First-principles data

[r2SCAN+U] Sr2BiFeO6 [P21/c], gap: HSE06, wavelength: 589, thickness: 500: calculated Kane energy at the minimum direct band gap = 0.00 eV